ZnO (zinc oxide) (P6₃/mmc, #194) / GW (G0W0@PBE) / calculated band-gap energy: 1.9 eV; vs measured: ZnO (P63mc): band gap 3.4 eV (298 K)